DFT results

Q: What does r²SCAN+rVV10 give for SnPbCl2I2 (P-1, no. 2)?
A: The average distance d_avg from Sn to the 7 nearest atoms is 3.172 Å.